DFT results

ZrNiZn11 in C2/m by r²SCAN => electronic DOS at the Fermi energy 0.29 per eV per atom
VFeRh2 in P4/mmm by r²SCAN => imaginary part of the interband dielectric function at 3 eV 24, imaginary part of the interband dielectric function at 5 eV 7.1
ScFeRh2 in Fm-3m by r²SCAN => bulk modulus B0 175 GPa
Y2CoPtSi4 in Amm2 by r²SCAN => real part of the relative permittivity at 633 nm 2.9, ε2 at 633 nm 12
Cs2Sc2ZrS6 in C2/m by r²SCAN+rVV10 => V/N 27.1 Å³/atom
La2Ni2Zn3Al in Cm by r²SCAN => bulk modulus B0 78 GPa
CaYZn10 in Pmmm by r²SCAN => color coordinate L* 80, CIELAB a* (+ red, − green) 1, b* (CIELAB color) -2, C*ab 2
Hg4CdAs2I4 in P21 by r²SCAN+rVV10 => average QTAIM charge of Hg 0.28 e, average QTAIM charge of Cd 0.81 e, average QTAIM charge of As -0.02 e, average QTAIM charge of I -0.48 e
TaOI2Br in C2/m by r²SCAN+rVV10 => energy above the ground-state hull 7 meV per atom, energy of cohesion 4.50 eV atom⁻¹, density 6.04 g/cc, heat of formation with spin-orbit effects included -1.380 eV atom⁻¹
C26H24N2NiO2S4 in P-1 by r²SCAN+rVV10 shifted to the HSE06 gap => E_onset (direct absorption, α = 1/μm) 3.55 eV, theoretical energy difference ΔE (absorption onset minus band gap) 0.18 eV, E_onset (direct absorption, α = 10/μm) 4.04 eV, α_direct at λ = 589 nm 0.00 per μm, photovoltaic efficiency limit of a 0.5 μm film from direct optical transitions 1.2 %
AlPO4 in C2 by r²SCAN => B/G 0.66, longitudinal speed of sound 4.04 km s⁻¹, transverse acoustic velocity 2.86 km s⁻¹, average speed of sound 3.10 km s⁻¹, θ_Debye 365 K, lower limit of lattice thermal conductivity 0.85 W m-1 K-1 [observed: AlPO4 (α-quartz type, P3121): longitudinal speed of sound = 5.29 km/s (298 K, Hill average from single-crystal constants, ultrasonic pulse), transverse speed of sound = 3.55 km/s (298 K, Hill average from single-crystal constants, ultrasonic pulse), Debye temperature = 492.5 K (298 K, from elastic constants, ultrasonic pulse)]
NbFe2Ir in P4/mmm by r²SCAN => avg. Im ε_inter for λ from 800 to 2500 nm 42